Simulation summary

hybrid DFT (HSE06) run on AuCu3-type UIn3 finished: density of states within about 0.4 eV of the Fermi energy = 0.311 states/eV per atom, largest atomic spin magnetic moment = 2.574 μ_B [measured: ordered moment 1 μB (AuCu3 type, for U, neutron diffraction or Mössbauer)]
DFT-PBEsol run on ScRhGa (Pnma) finished: density of states within about 0.4 eV of the Fermi energy = 0.640 states/eV per atom
HSEsol run on Y2Cu2S5 (P42/m) finished: density of states within about 0.4 eV of the Fermi energy = 0.236 states/eV per atom
DFT (r2SCAN) run on Pd2CuSn (Pmmm) finished: density of states within about 0.4 eV of the Fermi energy = 0.446 states/eV per atom, relative energy vs. the Pmma polymorph = 3.10 meV atom⁻¹
OFR2 run on CuZrF6 (P-3) finished: density of states within about 0.4 eV of the Fermi energy = 0.270 states/eV per atom, spin polarisation in the vicinity of the Fermi level = -99.82 %, largest atomic spin magnetic moment = 0.740 μ_B
DFT (r2SCAN) run on In2Al2SeS3 (Cm), Cm ordering, 60% unlike pairs finished: density of states within about 0.4 eV of the Fermi energy = 0.070 states/eV per atom, ΔE relative to the Cm ordered structure (40% unlike pairs) = -5.889 meV atom⁻¹
DFT-PBEsol run on Hf3NbRh12 (Im-3m), 8 GPa finished: density of states within about 0.4 eV of the Fermi energy = 0.785 states/eV per atom
DFT-PBEsol run on Ti3NbMn4 (C2/m) finished: density of states within about 0.4 eV of the Fermi energy = 1.034 states/eV per atom, total-energy difference E − E(ordered Fmmm) = 1.507 meV atom⁻¹
SOGGA run on C20H16Br4FeS8Se8 (P-1), -1% axial strain in the [010] direction finished: density of states within about 0.4 eV of the Fermi energy = 0.127 states/eV per atom, spin polarisation in the vicinity of the Fermi level = -43.91 %, largest atomic spin magnetic moment = 3.609 μ_B
DFT-PBEsol run on Ni5Co2Pt4 (Cm) finished: density of states within about 0.4 eV of the Fermi energy = 1.317 states/eV per atom, spin polarisation in the vicinity of the Fermi level = -53.62 %, largest atomic spin magnetic moment = 1.908 μ_B
N12 run on Sb3Ga3N5As (P3m1), under biaxial strain of +0.5% in the (0001) plane finished: density of states within about 0.4 eV of the Fermi energy = 0.239 states/eV per atom
BEEF-vdW run on HfMn2Ga5 (I4/mmm), without spin polarization finished: density of states within about 0.4 eV of the Fermi energy = 1.107 states/eV per atom
DFT-PBEsol run on CaZn7O12 (Im-3), under biaxial strain of +1% in the (001) plane finished: density of states within about 0.4 eV of the Fermi energy = 0.857 states/eV per atom, E_strain = 1.042 meV atom⁻¹, ⟨σ_∥⟩ (tension positive) = 1.678 GPa
hybrid DFT (HSE06) run on WAs (Cmcm), under biaxial strain of -1.5% in the (001) plane finished: density of states within about 0.4 eV of the Fermi energy = 0.427 states/eV per atom, E_strain = 8.001 meV atom⁻¹, ⟨σ_∥⟩ (tension positive) = -5.397 GPa
hybrid DFT (HSE06) run on FeRuZn6 (Cmcm), under +2.25% shear between [010] and [001] finished: density of states within about 0.4 eV of the Fermi energy = 0.160 states/eV per atom, largest atomic spin magnetic moment = 2.762 μ_B
r²SCAN-L run on Fe5Si7 (I4mm), -3% biaxial strain in the (001) plane, other dimensions held finished: density of states within about 0.4 eV of the Fermi energy = 0.709 states/eV per atom, spin polarisation in the vicinity of the Fermi level = -24.56 %, largest atomic spin magnetic moment = 0.508 μ_B